DFT results

When a gallium antisite on the arsenic site complexed with a nitrogen substitutional on arsenic (Ga_As–N_As) in GaAs (charge -1, spin 1/2, about C1 symmetry, nucleus: As with 4 Ga at 2.44 to 2.59 Å, 3.81 Å from the atom with the most spin) is calculated with r2SCAN on HSE06 geometries (remark: the isotropic part lacks core polarization; in a test radical the isotropic part was over 25% off the all-electron value), the A_iso(⁷⁵As) is 69.5 MHz and the axial hyperfine interaction parameter b for ⁷⁵As (where A∥ = a + 2b) is 15.5 MHz.